{"formula": "2H-copper aluminum oxide", "sg": "P63/mmc", "case": "Fe-on-Al substitution, 1 out of 8", "xc": "r²SCAN+rVV10", "net spin magnetization integrated over the cell [Bohr magnetons]": 5, "highest spin magnetic moment among all atomic sites [Bohr magnetons]": 3.998}